formula	symmetry	case	functional	result
Ti₃Nb₂Al₂C₃	R3m	point defect V_C[0] (site 1 of 3), 40-atom simulation cell	DFT (r2SCAN)	electronic density of states near the Fermi level (within about 0.4 eV) 0.387 states/eV per atom
Sr₂Ag₃ZnAl₄	C222	point defect In_Ag (4-fold site), 1/9 substitution	DFT (r2SCAN)	substitution energy -0.27 eV
NiAu₂CuSn₂	Immm	-	DFT-PBEsol	softest optical mode frequency at q = 0 (negative if unstable) 54.55 cm⁻¹
TaMo5W3	Imm2	-	DFT (r2SCAN)	Mo–neighbour distance averaged over the 8 closest atoms 2.746 Å